Within r²SCAN+rVV10, hexagonal NaLi2F3 [P-62m, No. 189] (remark: without LO-TO splitting) is found to have a top optical phonon of 634 cm-1.

NaAlSi3O8 [C2] was studied in DFT-r2SCAN (remark: without LO-TO splitting), where its top optical phonon equals 1114 cm-1.